DFT results

Hf2CTe (R3m) by HSE → mean atomic volume 17 Å^3/atom